Simulation summary

As3BiGaIn3 (Cm)
functional: r2SCAN+D3(BJ)
average volume per atom: 28.8 A^3/atom